crystal; symmetry; functional; calculated density [g/cc]; average distance from each atom to its closest neighbor [Å]; cell parameter a [Å]; b [Å]; c [Å]; interaxial angle β in the conventional cell [degrees]
CoMnNi4; Pm; GGA-PBEsol; 9.086; 2.445; 4.278; 2.467; 6.037; 90.09